Simulation summary

| crystal | system | method | remark | result |
|---|---|---|---|---|
| a Si vacancy near the interface of Si4O5N2 on Si(001) | 3.4 Å into the Si from interface 1, at a site bonded to 4 Si | DFT (r2SCAN) | one site in one model; a nearby site is lower; a lower state of another sort isn't counted; not converged with the cell's size; a broken-symmetry spin state; the same calculation in HSE06 missed its lab check | effective correlation energy U_eff at charge state -1 0.29 eV |
| interstitial O near the polar-face SiO2/4H-SiC interfaces, model 3 | 0.7 Å into the amorphous SiO2 from interface 1, the Si face, (0001), of 4H-SiC against SiO2, bonded to 1 C + 1 Si at charge +2, bonded to 2 Si at charge -2 | DFT (r2SCAN) | one site in one model; a charge may be bound only by the small cell; the same calculation in HSE06 missed its lab check | effective correlation energy U_eff at charge state 0 3.07 eV; effective correlation energy U_eff at charge state -1 0.21 eV |
| single oxygen vacancy near the interface between (100)-oriented orthorhombic Hf0.5Zr0.5O2 and the amorphous Al2O3 beneath it | 5.1 Å into the amorphous Al2O3 from interface 1, at a site bonded to 3 Al | hybrid DFT (HSE06) | one site in one model; a nearby site is lower; a lower state of another sort isn't counted; a lower structure may be missing; this method missed its lab check | effective correlation energy U_eff at charge state +1 -0.30 eV |
| N_O point defect close to the interface of amorphous HfO2 on amorphous InGaZn4O7 | 2.9 Å into the amorphous InGaZn4O7 from interface 2, at a site bonded to 1 Ga + 3 Zn | TASK | one site in one model; includes a wider rearrangement of the stack; not converged with the cell's size; its depth differs with its charge; the same calculation in HSE06 missed its lab check | effective correlation energy U_eff at charge state +4 1.20 eV; effective correlation energy U_eff at charge state +3 -0.02 eV; effective correlation energy U_eff at charge state +2 -0.12 eV; effective correlation energy U_eff at charge state +1 0.26 eV; effective correlation energy U_eff at charge state 0 -0.25 eV |
| O vacancy near the interface of HfO2/SiO2 on Si(001) (model 2) | 1.1 Å into the amorphous HfO2 from interface 3, the second interface of SiO2 with HfO2, at a site bonded to 2 Hf + 1 Si | DFT (r2SCAN) | one site in one model; includes a wider rearrangement of the stack; not converged with the cell's size; a lower structure may be missing; the same calculation in HSE06 missed its lab check | effective correlation energy U_eff at charge state +1 -1.90 eV |
| Si vacancy near the Si3N4/Si(111) interface | 1.7 Å into the Si from interface 1, at a site bonded to 4 Si | DFT (r2SCAN) | one site in one model; the defect moves or rebonds away from this site; the same calculation in HSE06 missed its lab check | effective correlation energy U_eff at charge state +1 -0.68 eV; effective correlation energy U_eff at charge state 0 2.83 eV; effective correlation energy U_eff at charge state -1 -1.04 eV |
| an O vacancy near the interface of Al2O3 on Al0.25Ga0.75N(0001) | 0.8 Å into the amorphous Al2O3 from interface 1, the Ga face, (0001), of Al0.25Ga0.75N against Al2O3, at a site bonded to 2 Al + 1 Ga | TASK | one site in one model; a lower structure may be missing; the same calculation in HSE06 missed its lab check | effective correlation energy U_eff at charge state +1 -0.08 eV |
| Sn_Zn point defect close to the interface of amorphous Al2O3 on amorphous InGaZn4O7 | 1.4 Å into the amorphous InGaZn4O7 from interface 2, at a site bonded to 4 O | HISS | one site in one model; includes a wider rearrangement of the stack; not converged with the cell's size; the same calculation in HSE06 missed its lab check | effective correlation energy U_eff at charge state +1 -1.14 eV |
| interstitial Si near the interface of SiO2 on Si(001) (model 3) | 1.0 Å into the amorphous SiO2 from interface 1, bonded to 3 O at charge +2, bonded to 1 H + 3 Si at charge 0 | HISS | one site in one model; includes a wider rearrangement of the stack; the defect moves or rebonds away from this site; the same calculation in HSE06 missed its lab check | effective correlation energy U_eff at charge state +1 -0.95 eV |
| interstitial nitrogen near the interface of SiO2 on Si3N4 | 1.2 Å into the amorphous SiO2 from interface 1, bonded to 1 N at charge +3, bonded to 3 Si at charge -3 | hybrid DFT (HSE06) | one site in one model; includes a wider rearrangement of the stack; the defect moves or rebonds away from this site; its depth differs with its charge; this method missed its lab check | effective correlation energy U_eff at charge state -1 2.19 eV |
| interstitial H close to the interface of Al2O3 on the In-terminated (001) surface of InAs | 7.1 Å into the InAs from interface 1, the upper cation-terminated (001) face of InAs against Al2O3, bonded to 1 As at charge +1, bonded to 1 In at charge -1 | HISS | one site in one model; its depth differs with its charge; the same calculation in HSE06 missed its lab check | effective correlation energy U_eff at charge state 0 -0.97 eV |
| Si vacancy near the Al2O3/Si(001) interface | 8.6 Å into the Si from interface 1, the upper (001) face of Si against Al2O3, at a site bonded to 4 Si | DFT (r2SCAN) | one site in one model; a nearby site is lower; a lower state of another sort isn't counted; the same calculation in HSE06 missed its lab check | effective correlation energy U_eff at charge state +1 0.49 eV |
| carbon interstitial (C_i) in the vicinity of the Al2O3–4H-SiC(0001) interface | 4.4 Å into the amorphous Al2O3 from interface 2, the C face, (000-1), of 4H-SiC against Al2O3, bonded to 1 Al + 2 O at charge +2, bonded to 3 Al + 1 O at charge -2 | HISS | one site in one model; includes a wider rearrangement of the stack; the defect moves or rebonds away from this site; the same calculation in HSE06 missed its lab check | effective correlation energy U_eff at charge state -1 0.69 eV |
| Ga vacancy near the interface of coherently strained Al0.25Ga0.75N on GaN(0001) | 4.2 Å into the Al0.25Ga0.75N from interface 1, the Ga face, (0001), of GaN against Al0.25Ga0.75N, at a site bonded to 4 N | DFT (r2SCAN) | one site in one model; the defect moves or rebonds away from this site; not converged with the cell's size; a broken-symmetry spin state; the same calculation in HSE06 missed its lab check | effective correlation energy U_eff at charge state +2 -0.76 eV |
| single oxygen vacancy near the interface between (100)-oriented orthorhombic HfO2 and the amorphous SiO2 beneath it | 0.4 Å into the orthorhombic HfO2 from interface 2, at a site bonded to 2 Hf | hybrid DFT (HSE06) | one site in one model; this method missed its lab check | effective correlation energy U_eff at charge state +1 -0.12 eV; effective correlation energy U_eff at charge state 0 0.84 eV; effective correlation energy U_eff at charge state -1 -0.25 eV |
| V_O near the interface of amorphous Al2O3 deposited on monolayer WSe2 | 5.8 Å into the amorphous Al2O3 from interface 1, at a site bonded to 4 Al | HSE06+D3(BJ) | one site in one model; an unsure charge correction; a lower structure may be missing; this method missed its lab check | effective correlation energy U_eff at charge state +1 -1.43 eV |
| interstitial H near the interface of Si3N4 on the polar faces of Al0.25Ga0.75N | 5.7 Å into the amorphous Si3N4 from interface 2, the N face, (000-1), of Al0.25Ga0.75N against Si3N4, bonded to 1 N at charge +1, bonded to 1 Si at charge -1 | HISS | one site in one model; its rebonding leaves an atom further out short of a bond; the defect moves or rebonds away from this site; the H stays a proton, with its electrons on the stack's own atoms; its depth differs with its charge; the same calculation in HSE06 missed its lab check | effective correlation energy U_eff at charge state 0 -4.04 eV |
| S_O near the a-HfO2/monolayer MoS2 interface | 1.4 Å into the amorphous HfO2 from interface 2, at a site bonded to 4 Hf | HSE06+D3(BJ) | one site in one model; includes a wider rearrangement of the stack; not converged with the cell's size; this method missed its lab check | effective correlation energy U_eff at charge state +1 -1.06 eV |
| In_Si substitutional defect near the amorphous SiO2–amorphous InGaZnO4 interface, model 2 | 0.3 Å into the amorphous SiO2 from interface 1, at a site bonded to 4 O | hybrid DFT (HSE06) | one site in one model; includes a wider rearrangement of the stack; involves a charge at which the stack's own anions bond to each other; not converged with the cell's size; this method missed its lab check | effective correlation energy U_eff at charge state 0 0.29 eV |
| Ga on As's site near the interface of Al2O3 on As-terminated GaAs(001) | 9.4 Å into the GaAs from interface 2, the lower As-terminated (001) face of GaAs against Al2O3, at a site bonded to 4 Ga | DFT (r2SCAN) | one site in one model; not converged with the cell's size; the same calculation in HSE06 missed its lab check | effective correlation energy U_eff at charge state 0 0.35 eV; effective correlation energy U_eff at charge state -1 0.35 eV |